Calculated properties

hexagonal ordered In<sub>0.5</sub>Ga<sub>0.5</sub>Se [P6<sub>3</sub>mc]
functional: HSE06@PBE
theoretical smallest direct gap: 1.086 eV

Si2As3PO14 [P1]
functional: DFT-PBEsol
electron effective mass: 0.50 electron masses